Calculated properties

hydrogen-covered silicon (001)-2×1 surface containing nonrebonded SB steps, reaction Si3H8(g) + H* → SiH3* + Si2H6(g) (exchange with a surface group; the molecule's Si atom gives one of its own H atoms to the leaving group, and takes the surface's) at a surface Si atom at a step's edge, 4.73 nm² cell; transition-state theory on RPBE//r²SCAN+rVV10 (remark: not checked against measurements); log10 of the number of barrier crossings per second per free site from the gas at 1 Torr, 400 °C: -14.5; log10 of the number of barrier crossings per second per free site from the gas at 1 Torr, 600 °C: -10.8; log10 of the number of barrier crossings per second per free site from the gas at 1 Torr, 800 °C: -8.5; log10 of the number of barrier crossings per second per free site from the gas at 1 Torr, 1000 °C: -6.8
low-cristobalite SiO2(101) surface with 4.9 F per 100 Å², etch step (*O)2SiF2 + HF(g) → (*O)SiF3 + *OH (HF breaking the Si-O back bond; once the site has reacted with 1 HF), 1.63 nm² cell; transition-state theory on HSE06-D3(BJ)//r²SCAN+rVV10 with a CCSD(T) cluster correction (remark: r2SCAN+rVV10 missed its lab check on barriers); decadic logarithm of the barrier-crossing frequency per vacant site in s⁻¹ from the gas at 1 Torr and 25 °C: -16.4; decadic logarithm of the barrier-crossing frequency per vacant site in s⁻¹ from the gas at 1 Torr and 250 °C: -8.4; decadic logarithm of the barrier-crossing frequency per vacant site in s⁻¹ from the gas at 1 Torr and 600 °C: -4.1; log₁₀[k(25 °C)/s⁻¹] for reaction from the adsorbed complex: -9.0
Si0.5Ge0.5(100)-(2×1) slab with every dimer atom bonded to a single F, etch step F2(g) → F (on a further Ge) + F (on its neighbour Ge and a further Ge), with the surface's Ge-Ge parted (the first reaction of F2 near the Si-Ge back bond of (*Ge)2SiF2; once the site has reacted with 1 F2), at a site where one Ge atom starts bonded to Si at 2.37, Ge at 2.43, Ge at 2.44, Ge at 2.44 Å, 1.22 nm² cell; transition-state theory on rev-vdW-DF2//r²SCAN+rVV10 (remark: r2SCAN+rVV10 missed its lab check on barriers; another bond may react more easily; one random arrangement of the alloy); common logarithm of the reaction frequency per free site in s⁻¹ at 25 °C, gas supplied at 1 Torr: 4.4; common logarithm of the reaction frequency per free site in s⁻¹ at 250 °C, gas supplied at 1 Torr: 4.0; common logarithm of the reaction frequency per free site in s⁻¹ at 600 °C, gas supplied at 1 Torr: 3.9